crystal; symmetry; functional; result
Pb3Mg3Se5Te; P3m1; HSE06; "calculated smallest direct gap 2.204 eV; hole conductivity effective mass (directional harmonic mean) 1.320 m_0"
ZrAuAl2; P4/mmm, no. 123; OFR2; "electronic density of states near the Fermi level (within about 0.2 eV) 0.394 states/eV per atom; Fermi-surface average of vF 6.167 10⁵ m/s"
Ti2NiPd; P4mm, no. 99; PBEsol; "electronic density of states near the Fermi level (within about 0.2 eV) 1.131 states/eV per atom; Fermi-surface average of vF 2.205 10⁵ m/s; polycrystalline shear modulus in the Voigt-Reuss-Hill approximation 50.12 GPa; VRH-averaged elastic modulus E 136.1 GPa; C11 180.8 GPa; C12 154.0 GPa"
In3GaPSb3; Pm, no. 6; HSE06; E_form -0.21 eV/atom